First-principles data

Zr3Ta2Ga3 (P63/mcm), (10-10) surface by r2SCAN+rVV10 => surface energy σ 2.34 J/m^2
manganese cobalt germanide Mn$_5$Co$_6$Ge (#164), (01$\bar{1}$3)-oriented surface by DFT (r2SCAN) => surface energy σ 2.42 J/m^2
Ag$_7$Ba$_8$F$_8$NaTe$_8$ (#119), (100)-oriented surface by r2SCAN+rVV10 => surface energy σ 0.71 J/m^2
RbBO2 (R-3c), (12-32) surface by DFT (r2SCAN) => surface energy σ 0.37 J/m^2
niobium telluride NbTe$_3$ (#11), (10$\bar{1}$)-oriented surface by r2SCAN+rVV10 => surface energy σ 0.11 J/m^2
barium strontium scandium oxide Ba$_{11}$Sr$_4$ScO$_{16}$ (#139), (100)-oriented surface by DFT (r2SCAN) => surface energy σ 0.36 J/m^2
Heusler GaHfNi$_2$, (110)-oriented surface, NSP calculation by DFT (r2SCAN) => surface energy σ 1.80 J/m^2
Hf$_{24}$SbSi$_{15}$ (#44), (010)-oriented surface by DFT (r2SCAN) => surface energy σ 2.40 J/m^2